First-principles data

PBE+U predicts that CuFeMo₂O₈ (C2/c, #15) has a heat of formation of -1.77 eV/atom. PBE+D3(BJ) predicts that TiSn₂S₃Se₃ (P3m1, #156) has a heat of formation of -0.69 eV/atom. AM05 predicts that In₅GaN₆ (P3m1, #156) (remark: doubtful: it includes the strain energy of another functional's geometry) has a heat of formation of -0.13 eV/atom. r2SCAN gives W₃VSe₈ (P3m1, #156) (remark: doubtful: it includes the strain energy of another functional's geometry) a heat of formation of -0.65 eV/atom.